Computed values

- hexagonal LaAuSn (P6₃/mmc, No. 194): OFR2 V/N 26.1 Å^3/atom
- monoclinic MnV₂S₆ (C2/m, No. 12): r2SCAN+D3(BJ) (remark: doubtful) V/N 18.1 Å^3/atom